CsAuO2 [P6_3/mmc] | GGA-PBEsol (remark: doubtful) | formation energy from the elements: -0.46 eV atom⁻¹
θ-TaN [P-6m2], -4.5% biaxial strain in the (0001) plane, other dimensions held | GGA-PBEsol | mean nearest-neighbour distance: 2.160 angstrom | minimum distance from Ta to its nearest neighbors: 2.160 angstrom | maximum first-shell bond length around tantalum: 2.160 angstrom